| crystal | method | remark | dissociation energy at 0 K [eV] |
|---|---|---|---|
| gas-phase elimination of an atomic chlorine anion from IrOCl⁻ to leave IrO | ωB97M-V//ωB97X-D3(BJ) | not checked against measurements; unsure, as CCSD(T) disagrees; a ground state's spin is unsure | 3.10 |
| gas-phase elimination of an atomic oxygen anion from SiO(OH)2⁻ to leave Si(OH)2 | ωB97M-V//ωB97X-D3(BJ) | not checked against measurements | 4.67 |
| gas-phase dissociation TeMe⁺ → Te⁺ + CH3 | ωB97M-V//ωB97X-D3(BJ) | not checked against measurements | 2.89 |
| the gas-phase dissociation ZnMe(OSiH3)⁻ → ZnMe⁻ + SiH3O | ωB97M-V//ωB97X-D3(BJ) | not checked against measurements | 3.93 |